Computed values

Compound	Method	Remark	Forward activation barrier from the adsorbed reactant [eV]
CH3NC(CH2)NCH3* → CH3NC(CH2)NCH2* + H* on Ru(10-11)	RPBE//rev-vdW-DF2	-	0.73
the reaction cyclo[C(C)CHCHCHCH]* → CHCHCHCHCC* on Mo(110)	rev-vdW-DF2	this method missed its lab check	0.40